With r2SCAN, we obtain for TiMoN2 (Pnma) a density ρ of 7.20 g/cc, an E_compound − E_competing phases of 143 meV per atom, an E_coh of 6.07 eV atom⁻¹ and a N(EF) of 0.38 per eV per atom. Calculations on Y8Rh5C12 (C2/m) with r2SCAN yield a volume per atom of 14.6 A^3/atom. Calculations on VFeAs2 (Pmc21) with r2SCAN yield a density ρ of 6.88 g/cc, an E_compound − E_competing phases of 38 meV per atom, an E_coh of 4.11 eV atom⁻¹ and a N(EF) of 0.40 per eV per atom. With r²SCAN+U+rVV10, we obtain for the (001) face of Ca3CoMnO6 (C2/c) a surface energy of 1.58 J/m^2. With r²SCAN+U, we obtain for Na2MnSnO4 (P2/c) a net magnetization of 0.00 Bohr magnetons per atom. Calculations on the (20-23) face of Ta3NbC4 (P-6m2) with r2SCAN yield a surface energy of 2.64 J/m^2. Calculations on KTaWO6 (Ima2) with r²SCAN+rVV10 yield a heat of formation of -2.71 eV atom⁻¹. Calculations on a dilute Cu solute in Co4Al (I4/m) with r2SCAN yield a Cu solution enthalpy of 0.10 eV, an E_sol(Cu) at the solubility limit of 0.10 eV, a lattice volume change per dissolved copper atom of -2.5 Å3 and an enthalpy of solution at saturation relative to that from the pure element of 0.00 eV. Calculations on Be8Sn8BiAs12P3 (C2) with r²SCANh yield a calculated electronic band gap Eg with SOC included of 1.02 eV, a density ρ of 5.22 g/cc and an E_compound − E_competing phases of 31 meV per atom. With r2SCAN, we obtain for LiCuCO3 (Ibca) a net magnetization of 0.00 Bohr magnetons per atom. Calculations on neutral v_Ag in Ag2Ga2TeSe3 (C2) with r²SCAN+rVV10 yield a change in net spin moment caused by a single vacancy of 0.00 μB. With r2SCAN, we obtain for Ca8N (Fm-3m) a density ρ of 1.73 g/cc, an E_coh of 2.63 eV atom⁻¹ and a N(EF) of 0.727 per eV per atom. Calculations on Ti7MoCo16Ge8 (Fm-3m) with r2SCAN yield a highest magnetic moment on any atom of 1.29 μB, a saturation magnetic polarisation Js of 0.53 T, a magnitude of the spin polarisation P at the Fermi energy of 100 % and an energy advantage of parallel spin alignment over the best alternative arrangement of 161 meV per magnetic atom. Calculations on Sn2Ge3Te5 (R3m) with r²SCAN+rVV10 yield a volume per atom of 29.0 A^3/atom. Calculations on Zn8Ta7O24(PO4) (Cm) with r²SCANh yield a calculated electronic band gap Eg with SOC included of 5.03 eV, a density ρ of 6.55 g/cc and an E_compound − E_competing phases of 96 meV per atom. Calculations on the (100) face of MgBeO2 (Pna21) with r2SCAN yield an ionization potential (IP) of 5.84 eV. With r²SCAN+rVV10, we obtain for Pb3Si (P-4m2) a net magnetization of 0.00 Bohr magnetons per atom. Calculations on interstitial Na in wolframite-type GaTaO4 (P2/c) with r²SCAN, against HSE06's band edges yield a donor ionization energy ΔED from the conduction band edge of 0.54 eV and a distance of the deepest charge transition level from the closer band edge of 0.54 eV. With r²SCAN+rVV10, we obtain for ScGe3 (Cmcm) a density ρ of 5.97 g/cc, an E_compound − E_competing phases of 42 meV per atom, an E_coh of 4.52 eV atom⁻¹ and a N(EF) of 0.31 per eV per atom. With r²SCAN+rVV10, we obtain for Be2TeSe (I-42d) a K0 of 70 GPa. With r2SCAN, we obtain for the (001) surface of ZrTaN (P4/nmm) (remark: on (001), O next to Zr, H to N) a r2SCAN dissociative adsorption energy of H2O (adjacent fragments) of -0.88 eV. With r2SCAN, we obtain for the (041) surface of CaMg2Pt (Cmcm) a surface energy of 0.82 J/m^2. With r2SCAN, we obtain for the (102) face of Th5Si4 (P41212) a surface energy of 1.36 J/m^2. With r2SCAN, we obtain for Ti3Bi (Cmcm) a density ρ of 7.78 g/cc, an E_coh of 4.24 eV atom⁻¹ and a N(EF) of 0.89 per eV per atom. With r2SCAN, we obtain for Co3Ir7 (C2/m) a heat of formation of 0.04 eV atom⁻¹. With r²SCAN with independent particles and HSE06's gap, at 589 nm, we obtain for CsCuO (Cmcm) (gap: HSE06, wavelength: 589, thickness: 500) a n at 589 nm (for ħω < direct Eg) of 2.01 and a birefringence Δn at 589 nm for a photon energy below the direct gap of 0.429. Calculations on InMo3S3 (P63/m) with r²SCAN+rVV10 yield a Wulff shape elongation of 4.62, a degree of flatness of the equilibrium particle shape of 1, an area-averaged γ of the equilibrium crystal shape (ECS) of 0.40 J/m^2, an E_form (5 nm NP) of -0.522 eV atom⁻¹ and a degree of sphericity of the equilibrium crystal habit of 0.73. With r2SCAN, we obtain for the (110) face of ZrWMo (Imma) an E_vac − EF of 3.83 eV. With r²SCAN+rVV10, we obtain for Sc3Mg3In2 (Pm) a Wulff shape elongation of 1.02, a degree of flatness of the equilibrium particle shape of 1.06, a largest {hkl} Wulff area fraction of 17 %, an area-averaged γ of the equilibrium crystal shape (ECS) of 1.248 J/m^2, an E_form (5 nm NP) of -0.096 eV atom⁻¹ and a degree of sphericity of the equilibrium crystal habit of 0.96. With r2SCAN, we obtain for Y5GaSe5 (C2/m) a heat of formation of -1.91 eV atom⁻¹. Calculations on the (210) face of Mg2Si (Pnma) with r2SCAN yield an E_vac − EF of 3.92 eV. Calculations on Ga2MoO6 (P42/mnm) with r²SCAN+rVV10 (remark: with most of the surface rearranged) yield an area-averaged γ of the equilibrium crystal shape (ECS) of 1.00 J/m^2, a largest {hkl} Wulff area fraction of 42 %, a degree of flatness of the equilibrium particle shape of 1, a Wulff shape elongation of 1.55, a degree of sphericity of the equilibrium crystal habit of 0.90 and an E_form (5 nm NP) of -1.985 eV atom⁻¹.